{"formula": "Rb2CuBr3Cl", "sg": "No. 71", "xc": "r²SCAN", "Curie Weiss temperature [K]": 207}
{"formula": "Sc4Bi3", "sg": "I-43d", "xc": "r²SCAN", "spin wave stiffness [meV Å²]": 1160, "exchange stiffness [pJ/m]": 8.0}
{"formula": "KHgScBr6", "sg": "P-31c", "xc": "r2SCAN+rVV10", "quadrupole coupling size (Hg) [MHz]": 8.92, "highest NQR line (Hg) [MHz]": 4.46}
{"formula": "La4Ga2N", "sg": "C2/m", "xc": "r²SCAN", "field gradient's asymmetry (Ga)": 0.29, "field gradient Vzz (N) [×10²¹ V/m²]": 0.21, "field gradient's asymmetry (N)": 0.81}
{"formula": "Y3FeAlS7", "sg": "No. 173", "xc": "r²SCAN", "magnon bandwidth [meV]": 37}
{"formula": "ZrGeO4", "sg": "I41/a", "case": "Zr on Ge's site, in the growth that favours it most", "xc": "r2SCAN with HSE06 band edges", "remark": "further charges may be stable", "formation energy with Fermi level at valence band top (charge 0) [eV]": 0.54}
{"formula": "NaMnP", "sg": "No. 129", "xc": "r²SCAN", "fastest magnon speed [km/s]": 38}
{"formula": "Sc4IrAu2", "sg": "R-3m", "case": "193Ir Mössbauer spectrum", "xc": "r²SCAN", "quadrupole splitting (Ir) [mm/s]": 0.39, "field gradient Vzz (Ir) [×10²¹ V/m²]": 2.53, "field gradient's asymmetry (Ir)": 0.00}